Simulation summary

Q: What does transition-state theory on rev-vdW-DF2//r2SCAN+rVV10 give for the reaction F* + Hf(MeCp)2Me(OMe) → OMe* + Hf(MeCp)2MeF (Hf(MeCp)2Me(OMe) = methoxo(methyl)bis(methylcyclopentadienyl)hafnium) on F-terminated amorphous Al<sub>2</sub>O<sub>3</sub> (7.2 F nm⁻²) (A = 2.22 nm², P = 10 Pa) (remark: not checked against measurements; one patch of a glass that a learned potential made; the slab has a lower form)?
A: The Arrhenius activation energy for product desorption into the gas phase at 250 °C is 0.97 eV and the log10 of the rate coefficient for desorption of the gaseous product in s⁻¹ at 250 °C is 9.9.

Task: estimate the transition-state theory on r2SCAN+rVV10 result for the reaction N-H* + Ru(EtCp)2 → N-Ru(EtCp)* + EtCpH (Ru(EtCp)2 = bis(ethylcyclopentadienyl)ruthenium) on θ-TaN(0001), with a full layer of NH in the places of the next N (0.89 nm² cell, gas at 10 Pa) (remark: not checked against measurements; its electronic state is in doubt).
Answer: Arrhenius activation energy for product desorption into the gas phase at 250 °C 0.63 eV, log10 of the frequency factor for desorption of the gaseous product in s⁻¹ at 250 °C 17.0 and log10 of the rate coefficient for desorption of the gaseous product in s⁻¹ at 250 °C 11.0

Q: What does transition-state theory on optB88-vdW//r2SCAN+rVV10 give for the reaction [C3H7O]* + Hf(NMe2)4 → NMe2* + [C3H7O]Hf(NMe2)3 (Hf(NMe2)4 = tetrakis(dimethylamido)hafnium) at a full inhibitor layer of isopropanol (bound by iPrOH → C3H7O* + ½ H2; 3.4 per nm²), less one molecule per cell, on bare Cu(111) slab (A = 1.48 nm², P = 10 Pa) (remark: not checked against measurements; with estimated vibrations)?
A: The Arrhenius activation energy for product desorption into the gas phase at 250 °C is 1.20 eV and the log10 of the rate coefficient for desorption of the gaseous product in s⁻¹ at 250 °C is 9.9.

Task: estimate the transition-state theory on r2SCAN+rVV10 result for the reaction Mo(CO)6 → Mo(CO)5* + CO on hydroxylated wurtzite ZnO(0001), with 5.6 bridging OH per nm² (1.08 nm² cell, gas at 10 Pa) (remark: not checked against measurements; the polar slab has an unscreened field).
Answer: Arrhenius activation energy for product desorption into the gas phase at 250 °C 0.25 eV, log10 of the frequency factor for desorption of the gaseous product in s⁻¹ at 250 °C 14.9 and log10 of the rate coefficient for desorption of the gaseous product in s⁻¹ at 250 °C 12.5